First-principles data

formula; space group; case; method; valence band maximum below the vacuum level [eV]
tetragonal YNbO4; I41/a; (101) surface, 4.7 Å film; HSE12s; 6.95